Computed values

BaTiSe3 in Pm (on the lattice of BaTiS3) was studied in TPSS (remark: doubtful), where its N(E) within ~0.2 eV of EF equals 0.186 states/eV per atom.